Computed values

According to r²SCAN+SOC, Cu2In3 (P-3m1) has a V/N of 19.2 A^3/atom.